Relaxed structures from a DFT study of interstitial O near the interface of monoclinic HfO2(001) on amorphous SiO2

They can include metastable forms and reference structures, such as a clean host or a free molecule. Learned potentials proposed many of the starting structures, and made any amorphous part.

A periodic cell (Hf50O179Si39), relaxed in r2SCAN:
268
Lattice="11.4649 0 0 0.1224 11.5557 0 0 0 26.6217" pbc="T T T"
O 0.518 4.079 0.036
O 10.47 1.836 0.084
O 2.868 8.642 0.073
O 7.92 8.857 0.112
O 3.429 11.315 0.083
O 1.169 6.723 0.201
O 6.098 4.162 0.284
O 2.749 2.291 0.492
O 9.636 5.282 0.549
O 0.571 9.301 0.496
O 7.435 0.261 0.601
O 5.453 7.015 0.727
Hf 5.659 11.414 0.672
Hf 3.544 6.781 0.917
Hf 9.974 9.023 0.964
Hf 0.753 2.235 1.21
Hf 7.713 4.504 1.215
Hf 9.098 0.803 1.39
Hf 4.685 3.192 1.373
Hf 2.384 10.095 1.539
Hf 0.114 5.582 1.579
O 3.578 4.908 1.737
Hf 6.801 8.001 1.671
O 1.165 0.316 1.762
O 8.276 2.703 1.787
O 5.821 9.737 1.873
O 10.61 7.359 1.988
O 5.442 1.45 2.348
O 7.721 6.172 2.446
O 10.1 10.7 2.38
O 0.886 3.772 2.534
O 3.263 8.352 2.551
O 10.785 1.753 2.728
O 8.591 8.679 2.708
O 6.263 4.031 2.807
O 1.64 6.272 2.831
O 3.822 10.97 2.776
O 3.511 2.858 3.217
O 10.311 5.127 3.235
O 8.112 0.573 3.269
O 1.218 9.74 3.257
O 5.859 7.588 3.481
Hf 0.189 0.009 3.641
Hf 7.11 2.307 3.677
Hf 2.592 4.626 3.693
Hf 9.469 6.979 3.696
Hf 4.806 9.358 3.74
Hf 3.942 1.061 4.022
Hf 10.828 3.362 4.147
Hf 1.747 7.939 4.119
Hf 8.637 10.315 4.082
Hf 6.288 5.695 4.161
O 1.905 0.797 4.401
O 6.624 10.044 4.443
O 8.822 3.049 4.494
O 4.292 5.394 4.47
O 11.198 7.573 4.549
O 5.834 1.328 5.024
O 10.518 10.562 5.03
O 1.281 3.647 5.095
O 8.192 5.94 5.101
O 3.619 8.259 5.148
O 11.12 1.481 5.331
O 8.915 8.401 5.347
O 4.345 10.736 5.343
O 6.566 3.794 5.381
O 2.038 6.087 5.419
O 3.561 2.058 5.896
O 1.333 8.988 5.905
O 8.251 11.315 5.915
O 10.468 4.388 5.955
O 5.925 6.601 6.039
Hf 1.559 1.748 6.286
Hf 8.446 4.07 6.34
Hf 10.817 8.642 6.317
Hf 6.249 10.976 6.288
Hf 3.9 6.356 6.381
Hf 9.873 0.441 6.7
Hf 5.274 2.767 6.72
Hf 3.076 9.658 6.735
Hf 0.75 5.064 6.776
Hf 7.669 7.361 6.768
O 2.106 11.456 7.031
O 8.94 2.258 7.129
O 6.687 9.14 7.09
O 4.325 4.543 7.15
O 11.291 6.867 7.206
O 10.848 10.299 7.627
O 6.176 1.062 7.653
O 1.615 3.362 7.714
O 8.543 5.667 7.753
O 3.973 7.96 7.756
O 4.751 10.527 7.929
O 0.067 1.31 7.951
O 6.977 3.638 7.996
O 9.325 8.216 7.985
O 2.404 5.921 8.056
O 8.79 0.11 8.512
O 4.231 2.436 8.541
O 1.973 9.302 8.493
O 11.115 4.721 8.615
O 6.624 7.043 8.658
Hf 7.88 1.9 8.906
Hf 5.628 8.817 8.934
Hf 1.067 11.124 8.867
Hf 3.253 4.211 9.013
Hf 10.214 6.531 9.01
Hf 4.684 0.61 9.282
Hf 9.354 9.857 9.319
Hf 0.12 2.913 9.391
Hf 7.028 5.224 9.43
Hf 2.463 7.555 9.455
O 2.687 0.25 9.661
O 7.372 9.513 9.729
O 9.591 2.474 9.885
O 5.039 4.875 9.86
O 0.483 7.139 9.908
O 11.229 10.134 10.183
O 6.581 0.851 10.251
O 1.953 3.177 10.327
O 8.909 5.465 10.406
O 4.389 7.743 10.377
O 0.43 0.999 10.532
O 5.13 10.236 10.513
O 7.304 3.326 10.556
O 9.627 7.973 10.626
O 2.783 5.594 10.683
O 4.307 1.627 11.066
O 2.093 8.877 11.087
O 8.95 10.941 11.127
O 11.166 3.922 11.29
Hf 2.293 1.213 11.521
O 6.638 6.148 11.45
Hf 9.164 3.652 11.628
Hf 4.622 5.895 11.64
Hf 7.055 10.423 11.61
Hf 0.106 8.299 11.688
Hf 10.608 0.004 11.818
Hf 6.114 2.188 11.799
Hf 3.839 9.466 11.891
Hf 8.45 7.037 12.072
Hf 1.405 4.57 12.243
O 7.518 8.712 12.413
O 3.04 11.155 12.356
O 4.994 3.867 12.53
O 1.431 6.997 12.622
O 11.014 9.879 12.705
O 9.624 1.671 12.782
O 2.574 2.839 12.823
O 7.211 0.638 12.872
O 9.094 5.086 13.049
O 10.356 7.181 13.025
O 4.003 7.704 12.998
O 0.698 0.675 13.122
O 7.585 3.047 13.076
O 5.467 10.471 13.088
O 3.184 5.405 13.336
O 4.815 1.571 13.606
Si 8.241 1.677 13.648
Si 3.995 3.056 13.556
Si 2.691 6.93 13.621
O 0.13 5.262 13.7
O 0.584 3.895 13.979
Si 5.052 0.018 14.237
Si 10.021 5.9 14.152
O 1.598 9.844 14.283
Si 0.854 11.326 14.453
O 8.626 6.861 14.634
O 3.846 3.438 15.076
O 2.327 7.448 15.115
O 3.941 11.017 15.079
O 10.813 11.074 15.056
O 8.214 1.644 15.27
O 6.158 0.203 15.39
Si 1.615 8.832 15.566
O 1.558 0.456 15.692
O 10.259 5.269 15.683
O 8.977 9.235 15.78
Si 8.459 7.705 16.005
O 11.529 8.68 15.998
Si 10.418 9.884 16.088
Si 6.899 1.357 16.228
Si 2.921 11.154 16.306
O 5.996 2.705 16.414
Si 4.604 3.554 16.483
O 6.926 7.725 16.476
O 4.794 5.14 16.712
O 2.441 9.644 16.714
Si 10.356 5.804 17.205
O 9.285 7.03 17.241
O 0.367 6.396 17.52
O 3.463 0.352 17.557
O 3.567 2.993 17.58
O 10.435 10.516 17.558
O 7.229 0.772 17.697
O 4.682 7.674 17.652
Si 6.189 8.277 17.802
O 6.423 9.865 17.83
Si 4.33 6.106 17.929
O 2.782 5.951 18.28
Si 3.127 1.692 18.413
O 10.091 4.713 18.409
Si 7.091 11.06 18.699
O 1.556 1.683 18.766
Si 1.329 6.359 18.814
Si 10.148 10.662 19.128
O 5.215 5.582 19.177
O 6.745 7.712 19.231
O 8.536 10.696 19.354
O 10.768 0.445 19.628
O 1.396 7.786 19.55
O 4.044 1.697 19.726
Si 10.823 4.43 19.858
O 0.743 5.272 19.859
O 10.816 9.422 19.931
O 5.996 11.329 19.857
Si 0.476 1.497 19.967
O 11.176 2.893 20.147
Si 6.268 6.411 20.067
O 7.531 5.484 20.394
Si 0.804 8.948 20.479
O 1.893 10.162 20.47
Si 4.906 0.75 20.701
O 9.908 4.874 21.12
O 1.306 1.023 21.297
O 5.953 1.679 21.5
O 5.49 6.774 21.454
Si 2.294 11.232 21.637
O 3.905 11.518 21.603
Si 8.409 5.02 21.668
O 5.255 4.153 21.951
O 0.624 8.472 22.023
O 7.791 3.598 22.219
Si 6.29 2.978 22.379
Si 5.042 5.654 22.536
O 8.324 6.19 22.807
O 3.541 5.789 23.056
O 1.79 10.573 23.054
Si 0.782 9.313 23.397
O 5.983 5.782 23.85
O 6.04 2.458 23.901
O 10.805 9.813 23.914
Si 7.352 6.579 24.061
O 10.106 0.689 24.307
O 1.662 4.731 24.337
O 7.051 8.139 24.297
O 11.241 2.969 24.396
Si 3.191 5.175 24.525
O 8.287 10.361 24.463
O 3.505 1.408 24.571
O 1.323 8.36 24.584
O 10.639 5.465 24.757
Si 9.811 10.741 24.772
Si 4.775 2.419 24.885
O 4.087 3.87 24.899
Si 0.302 4.355 25.051
Si 11.073 1.596 25.186
Si 7.256 9.414 25.293
O 8.076 6.004 25.406
O 1.101 1.038 25.652
O 3.45 6.223 25.671
O 5.932 10.222 25.696
Si 9.649 6.195 25.8
Si 2.732 1.077 25.963
O 10.105 7.708 25.995
Si 1.368 8.204 26.185
O 5.183 1.827 26.359
O 9.967 10.751 26.391

A periodic cell (Hf50O179Si39, charge +2, net moment 2 μB), relaxed in r2SCAN:
268
Lattice="11.4649 0 0 0.1224 11.5557 0 0 0 26.6217" pbc="T T T"
O 0.518 4.089 0.028
O 10.468 1.852 0.076
O 2.873 8.649 0.074
O 7.924 8.864 0.101
O 3.423 11.323 0.071
O 1.168 6.738 0.193
O 6.103 4.164 0.273
O 2.759 2.297 0.49
O 9.646 5.298 0.545
O 0.578 9.317 0.489
O 7.434 0.268 0.603
Hf 5.662 11.414 0.64
O 5.46 7.009 0.738
Hf 3.546 6.789 0.91
Hf 9.982 9.034 0.946
Hf 0.759 2.248 1.188
Hf 7.719 4.518 1.194
Hf 4.687 3.198 1.349
Hf 9.105 0.81 1.369
Hf 2.387 10.108 1.522
Hf 0.12 5.595 1.559
O 3.577 4.913 1.733
Hf 6.81 8.013 1.652
O 1.164 0.323 1.755
O 8.277 2.715 1.782
O 5.823 9.742 1.867
O 10.62 7.373 1.987
O 5.453 1.469 2.349
O 7.734 6.183 2.441
O 10.11 10.713 2.382
O 0.895 3.786 2.523
O 3.27 8.367 2.554
O 10.792 1.769 2.718
O 8.597 8.693 2.701
O 6.272 4.052 2.795
O 1.648 6.29 2.823
O 3.829 10.983 2.766
O 3.52 2.868 3.213
O 10.32 5.139 3.233
O 8.123 0.583 3.267
O 1.228 9.751 3.262
O 5.878 7.603 3.484
Hf 0.191 0.016 3.617
Hf 7.118 2.316 3.642
Hf 2.605 4.636 3.663
Hf 9.477 6.988 3.673
Hf 4.814 9.365 3.718
Hf 3.955 1.069 3.994
Hf 10.84 3.371 4.119
Hf 6.301 5.708 4.135
Hf 1.753 7.95 4.102
Hf 8.646 10.324 4.061
O 1.914 0.812 4.387
O 6.633 10.062 4.437
O 8.834 3.056 4.49
O 4.301 5.42 4.456
O 11.205 7.588 4.548
O 5.846 1.33 5.022
O 10.525 10.562 5.03
O 1.288 3.651 5.086
O 8.2 5.945 5.1
O 3.627 8.261 5.149
O 11.124 1.485 5.322
O 8.916 8.406 5.343
O 4.345 10.737 5.338
O 6.574 3.797 5.365
O 2.041 6.09 5.411
O 3.575 2.059 5.89
O 1.346 8.981 5.93
O 8.262 11.32 5.922
O 10.481 4.395 5.955
O 5.938 6.604 6.044
Hf 1.575 1.754 6.243
Hf 8.46 4.079 6.303
Hf 3.913 6.381 6.342
Hf 10.822 8.657 6.293
Hf 6.259 10.984 6.263
Hf 9.878 0.454 6.671
Hf 5.302 2.756 6.675
Hf 0.763 5.068 6.742
Hf 7.68 7.371 6.746
Hf 3.09 9.674 6.717
O 2.093 11.457 7.018
O 8.953 2.274 7.138
O 4.336 4.543 7.114
O 6.684 9.139 7.082
O 11.295 6.865 7.199
O 10.856 10.319 7.624
O 6.203 1.073 7.655
O 1.632 3.371 7.701
O 8.554 5.671 7.757
O 3.981 7.975 7.758
O 0.069 1.339 7.946
O 4.76 10.546 7.921
O 6.981 3.648 7.981
O 2.422 5.937 8.042
O 9.338 8.232 7.982
O 8.825 0.142 8.528
O 4.253 2.44 8.521
O 2.01 9.334 8.546
O 11.131 4.717 8.637
O 6.65 7.054 8.683
Hf 1.061 11.142 8.841
Hf 7.887 1.911 8.888
Hf 3.3 4.209 8.91
Hf 5.64 8.825 8.91
Hf 10.226 6.531 8.967
Hf 4.689 0.611 9.259
Hf 0.118 2.894 9.347
Hf 9.371 9.881 9.296
Hf 7.049 5.211 9.382
Hf 2.464 7.57 9.418
O 2.68 0.293 9.632
O 7.38 9.555 9.701
O 5.044 4.91 9.84
O 9.611 2.532 9.911
O 0.489 7.129 9.899
O 11.249 10.138 10.179
O 6.576 0.85 10.251
O 1.964 3.22 10.302
O 8.91 5.473 10.423
O 4.393 7.734 10.395
O 0.431 1.023 10.534
O 7.304 3.332 10.545
O 5.111 10.218 10.506
O 9.652 7.975 10.622
O 2.785 5.591 10.65
O 4.296 1.625 11.062
O 8.954 10.943 11.134
O 2.076 8.704 11.203
O 11.218 3.955 11.428
Hf 2.305 1.161 11.508
O 6.645 6.132 11.477
Hf 9.168 3.673 11.637
Hf 4.669 5.898 11.625
Hf 7.038 10.463 11.569
Hf 0.1 8.254 11.691
Hf 6.107 2.197 11.786
Hf 10.736 11.55 11.811
Hf 1.591 4.546 11.928
Hf 3.863 9.396 11.913
Hf 8.419 7.078 11.979
O 7.463 8.709 12.34
O 2.985 11.063 12.277
O 4.975 3.863 12.51
O 1.219 6.633 12.682
O 11.026 9.85 12.671
O 9.628 1.68 12.79
O 2.522 2.848 12.808
O 7.192 0.669 12.86
O 3.87 7.579 12.984
O 0.708 0.648 13.123
O 7.605 3.08 13.053
O 9.21 5.1 13.116
O 10.259 7.275 13.141
O 5.445 10.469 13.072
O 3.118 5.274 13.323
Si 3.966 3.066 13.546
O 4.761 1.565 13.584
Si 8.234 1.694 13.643
Si 2.573 6.782 13.612
Si 5.025 0.016 14.233
O 0.397 3.697 14.198
Si 9.758 6.135 14.228
O 1.567 9.775 14.253
Si 0.831 11.262 14.432
O 8.377 6.866 14.725
O 3.906 10.99 15.042
O 10.767 11.051 14.995
O 3.816 3.433 15.068
O 2.189 7.353 15.074
O 0.815 3.284 15.248
O 8.188 1.66 15.261
O 6.133 0.215 15.375
O 10.525 5.572 15.539
Si 1.557 8.776 15.55
O 1.517 0.372 15.691
O 8.916 9.249 15.788
O 11.463 8.684 15.972
Si 8.341 7.764 16.091
Si 10.37 9.902 16.075
Si 6.874 1.362 16.23
Si 2.902 11.089 16.295
O 5.972 2.712 16.394
Si 4.572 3.544 16.488
O 6.832 7.767 16.571
O 4.751 5.13 16.721
O 2.433 9.564 16.672
Si 10.443 5.937 17.172
O 9.247 7.028 17.222
O 3.447 0.295 17.533
O 3.52 2.941 17.541
O 10.415 10.564 17.523
O 0.399 6.571 17.566
O 7.205 0.78 17.695
O 4.591 7.686 17.685
O 6.318 9.921 17.838
Si 4.304 6.1 17.948
Si 6.07 8.338 17.876
O 10.18 4.743 18.262
O 2.76 5.901 18.291
Si 3.105 1.637 18.393
O 1.534 1.61 18.731
Si 7.062 11.074 18.714
Si 1.357 6.409 18.866
Si 10.134 10.655 19.109
O 5.214 5.603 19.179
O 6.654 7.797 19.291
O 8.518 10.66 19.312
O 10.734 0.433 19.645
O 1.496 7.813 19.62
O 4.037 1.673 19.689
Si 10.817 4.443 19.776
O 10.838 9.395 19.85
Si 0.452 1.491 19.943
O 0.714 5.311 19.852
O 6.005 11.34 19.898
O 11.165 2.904 20.027
Si 6.228 6.456 20.095
O 7.512 5.551 20.383
Si 0.816 8.983 20.483
O 1.869 10.223 20.473
Si 4.89 0.765 20.712
O 9.868 4.871 21.009
O 1.279 1.075 21.292
O 5.928 1.713 21.489
O 5.45 6.803 21.476
O 3.757 0.007 21.621
Si 8.398 5.037 21.631
Si 2.268 11.286 21.65
O 5.245 4.178 21.947
O 0.597 8.524 22.023
O 7.783 3.617 22.176
Si 6.284 3.005 22.367
Si 5.031 5.67 22.551
O 8.344 6.183 22.796
O 3.534 5.8 23.073
O 1.761 10.624 23.062
Si 0.771 9.348 23.403
O 5.993 5.788 23.85
O 6.047 2.482 23.892
O 10.795 9.821 23.94
Si 7.368 6.578 24.046
O 10.1 0.705 24.302
O 1.668 4.721 24.337
O 7.074 8.141 24.28
O 11.225 2.987 24.384
Si 3.191 5.173 24.534
O 8.277 10.386 24.465
O 3.511 1.418 24.561
O 1.334 8.387 24.575
O 10.65 5.488 24.749
Si 9.8 10.763 24.774
Si 4.783 2.426 24.874
O 4.093 3.876 24.92
Si 0.3 4.365 25.039
Si 11.067 1.615 25.174
Si 7.259 9.414 25.276
O 8.084 6.01 25.402
O 1.1 1.072 25.653
O 3.448 6.226 25.678
O 5.929 10.211 25.689
Si 9.656 6.208 25.79
Si 2.735 1.09 25.949
O 10.111 7.721 25.994
Si 1.374 8.218 26.173
O 5.19 1.825 26.349
O 9.958 10.777 26.398

A periodic cell (Hf50O179Si39), relaxed in r2SCAN:
268
Lattice="11.4649 0 0 0.1224 11.5557 0 0 0 26.6217" pbc="T T T"
O 0.518 4.079 0.031
O 10.465 1.841 0.083
O 2.864 8.64 0.075
O 7.916 8.855 0.11
O 3.422 11.312 0.078
O 1.163 6.723 0.194
O 6.099 4.158 0.28
O 2.746 2.288 0.489
O 9.633 5.281 0.542
O 0.566 9.302 0.495
O 7.427 0.258 0.602
O 5.447 7.011 0.726
Hf 5.652 11.41 0.673
Hf 3.538 6.777 0.916
Hf 9.97 9.019 0.964
Hf 0.75 2.231 1.205
Hf 7.712 4.498 1.212
Hf 9.094 0.797 1.386
Hf 4.684 3.188 1.368
Hf 2.38 10.093 1.539
Hf 0.111 5.58 1.573
O 3.574 4.902 1.732
Hf 6.797 7.995 1.668
O 1.161 0.311 1.759
O 8.272 2.697 1.784
O 5.819 9.731 1.871
O 10.607 7.355 1.985
O 5.439 1.445 2.344
O 7.718 6.166 2.442
O 10.098 10.694 2.38
O 0.882 3.768 2.526
O 3.26 8.347 2.55
O 10.781 1.747 2.723
O 8.588 8.672 2.706
O 6.26 4.024 2.802
O 1.639 6.268 2.825
O 3.822 10.964 2.771
O 3.509 2.852 3.213
O 10.306 5.121 3.227
O 8.109 0.565 3.267
O 1.216 9.735 3.259
O 5.857 7.581 3.479
Hf 0.182 0.003 3.638
Hf 7.107 2.299 3.671
Hf 2.589 4.619 3.688
Hf 9.465 6.972 3.693
Hf 4.802 9.35 3.738
Hf 3.939 1.054 4.018
Hf 10.825 3.355 4.139
Hf 1.744 7.932 4.119
Hf 8.633 10.307 4.081
Hf 6.285 5.688 4.156
O 1.902 0.789 4.394
O 6.621 10.034 4.441
O 8.819 3.041 4.489
O 4.289 5.388 4.463
O 11.196 7.563 4.548
O 5.831 1.318 5.019
O 10.515 10.552 5.029
O 1.276 3.637 5.084
O 8.188 5.931 5.096
O 3.616 8.25 5.146
O 11.115 1.471 5.324
O 8.912 8.391 5.346
O 4.34 10.724 5.341
O 6.564 3.784 5.375
O 2.035 6.077 5.415
O 3.558 2.043 5.892
O 10.463 4.382 5.947
O 1.33 8.973 5.912
O 8.248 11.303 5.914
O 5.921 6.591 6.035
Hf 1.555 1.734 6.277
Hf 8.442 4.057 6.334
Hf 10.813 8.631 6.317
Hf 6.245 10.965 6.287
Hf 3.897 6.344 6.378
Hf 9.87 0.429 6.697
Hf 5.274 2.752 6.713
Hf 3.075 9.646 6.737
Hf 0.745 5.053 6.767
Hf 7.664 7.35 6.765
O 2.101 11.44 7.026
O 8.935 2.245 7.123
O 4.318 4.526 7.136
O 6.685 9.129 7.092
O 11.292 6.859 7.208
O 6.174 1.047 7.648
O 10.844 10.285 7.625
O 1.611 3.352 7.691
O 8.536 5.654 7.748
O 3.969 7.946 7.753
O 0.063 1.292 7.939
O 4.747 10.513 7.927
O 6.971 3.624 7.992
O 9.32 8.202 7.987
O 2.401 5.906 8.058
O 8.79 0.097 8.513
O 4.236 2.422 8.532
O 1.978 9.29 8.514
O 11.112 4.707 8.604
O 6.619 7.03 8.653
Hf 7.878 1.889 8.905
Hf 5.622 8.803 8.932
Hf 1.059 11.114 8.865
Hf 3.251 4.188 9.003
Hf 10.207 6.513 9.004
Hf 4.678 0.596 9.28
Hf 9.35 9.845 9.322
Hf 0.126 2.898 9.375
Hf 7.026 5.208 9.423
Hf 2.446 7.533 9.453
O 2.681 0.238 9.654
O 7.367 9.493 9.735
O 5.026 4.875 9.847
O 9.585 2.471 9.876
O 0.472 7.1 9.925
O 6.577 0.839 10.247
O 11.227 10.115 10.181
O 1.98 3.123 10.273
O 8.915 5.445 10.392
O 4.369 7.728 10.375
O 0.421 0.979 10.523
O 5.12 10.217 10.51
O 7.307 3.318 10.557
O 9.628 7.96 10.635
O 2.747 5.575 10.701
O 4.302 1.608 11.063
O 2.063 8.791 11.137
O 8.945 10.926 11.132
O 11.206 3.853 11.262
O 6.636 6.159 11.428
Hf 2.281 1.231 11.505
Hf 9.181 3.646 11.625
Hf 4.623 5.908 11.621
Hf 7.042 10.415 11.61
Hf 0.094 8.252 11.707
Hf 6.113 2.177 11.798
Hf 10.732 11.534 11.814
Hf 3.812 9.469 11.895
Hf 8.426 7.04 12.066
Hf 1.405 4.647 12.249
O 2.997 11.148 12.331
O 7.5 8.714 12.433
O 5.002 3.838 12.49
O 1.378 6.832 12.689
O 11.019 9.849 12.699
O 9.63 1.653 12.782
O 2.533 2.88 12.818
O 7.205 0.627 12.874
O 9 5.136 13.015
O 10.356 7.16 13.047
O 3.94 7.743 13.014
O 0.688 0.678 13.121
O 7.601 3.033 13.068
O 5.439 10.484 13.075
O 3.341 5.421 13.303
Si 3.977 3.08 13.531
O 4.779 1.574 13.594
Si 8.244 1.659 13.643
O 11.259 4.784 13.582
Si 2.694 6.878 13.655
Si 9.981 5.891 14.142
Si 5.027 0.028 14.23
O 1.087 4.672 14.256
O 1.592 9.837 14.281
Si 0.848 11.321 14.447
O 8.591 6.85 14.643
O 10.799 11.076 15.032
O 3.847 3.451 15.057
O 2.313 7.435 15.13
O 3.922 11.014 15.072
O 8.21 1.631 15.266
O 6.136 0.213 15.382
Si 1.603 8.825 15.565
O 1.542 0.449 15.694
O 10.354 5.401 15.685
O 8.959 9.244 15.753
Si 8.436 7.719 15.998
O 11.51 8.687 15.982
Si 10.401 9.89 16.068
Si 6.89 1.357 16.221
Si 2.908 11.147 16.305
O 5.996 2.712 16.402
Si 4.601 3.558 16.466
O 6.902 7.741 16.468
O 4.787 5.143 16.707
O 2.427 9.638 16.715
Si 10.378 5.894 17.224
O 9.257 7.071 17.254
O 10.419 10.53 17.534
O 3.455 0.345 17.553
O 3.563 2.987 17.557
O 0.363 6.509 17.586
O 7.219 0.772 17.691
O 4.668 7.675 17.658
Si 6.174 8.283 17.802
O 6.41 9.871 17.834
Si 4.325 6.104 17.928
O 2.778 5.941 18.282
Si 3.127 1.691 18.401
O 10.112 4.763 18.392
Si 7.09 11.062 18.699
O 1.558 1.686 18.76
Si 1.35 6.385 18.852
Si 10.152 10.661 19.11
O 5.214 5.579 19.172
O 6.738 7.715 19.227
O 8.54 10.695 19.346
O 10.773 0.442 19.62
O 1.468 7.794 19.614
O 4.052 1.703 19.709
Si 10.826 4.449 19.845
O 0.75 5.284 19.874
O 10.84 9.414 19.889
O 6 11.332 19.863
Si 0.471 1.508 19.955
O 11.162 2.903 20.106
Si 6.264 6.413 20.062
O 7.529 5.487 20.389
Si 0.819 8.97 20.485
O 1.891 10.197 20.477
Si 4.908 0.762 20.696
O 9.906 4.879 21.109
O 1.297 1.054 21.297
O 5.486 6.777 21.449
O 5.958 1.691 21.49
Si 2.288 11.267 21.644
O 3.9 11.549 21.607
Si 8.409 5.026 21.662
O 5.253 4.158 21.948
O 0.611 8.509 22.029
O 7.791 3.607 22.219
Si 6.291 2.986 22.377
Si 5.04 5.659 22.532
O 8.325 6.198 22.799
O 3.54 5.793 23.055
O 1.783 10.606 23.061
Si 0.78 9.341 23.405
O 5.983 5.787 23.844
O 6.036 2.458 23.896
O 10.802 9.829 23.929
Si 7.353 6.583 24.053
O 10.09 0.7 24.311
O 1.662 4.729 24.331
O 7.051 8.142 24.292
O 11.237 2.973 24.391
Si 3.19 5.175 24.522
O 8.279 10.366 24.467
O 3.5 1.409 24.567
O 1.327 8.379 24.583
O 10.64 5.47 24.752
Si 9.8 10.752 24.78
Si 4.772 2.418 24.881
O 4.087 3.87 24.896
Si 0.301 4.357 25.046
Si 11.066 1.603 25.185
Si 7.25 9.414 25.293
O 8.076 6.006 25.397
O 1.094 1.042 25.649
O 3.445 6.223 25.669
O 5.925 10.218 25.696
Si 9.647 6.196 25.794
Si 2.727 1.076 25.959
O 10.102 7.71 25.992
Si 1.365 8.207 26.182
O 5.179 1.824 26.354
O 9.958 10.759 26.399
